At the r2SCAN meta-GGA level, the (001) surface of LiCuVO4 [Imma] (ending in half a plane of Li over 2 O, from the bulk band edges) shows an ionization energy of 6.54 eV.

According to r2SCAN meta-GGA, orthorhombic Ag2Zr(SeO3)2F2(010) surface [Cmce, #64] (outermost layer AgO, subsurface Se, from the bulk band edges) has an ionization energy of 5.11 eV.